Calculated properties

Q: What does r2SCAN+rVV10 give for Cu3ZnRuIr3Te16 in R-3?
A: The shear modulus is 42 GPa and the Young's modulus of elasticity is 109 GPa.

Q: What does PET-MAD corrected by r2SCAN, by classical dynamics give for silver sulfide in Cmcm (element: Ag, temperature: 600, vacancies: 0)?
A: The log Ag tracer diffusivity (or upper bound) in the defect-free crystal at 600 K is -4.76 log₁₀ of cm²/s and the base-10 logarithm of the silver ion conductivity (or its upper limit) in the pristine crystal at 600 K from molecular dynamics using a DFT-corrected interatomic potential is 0.49 S/cm.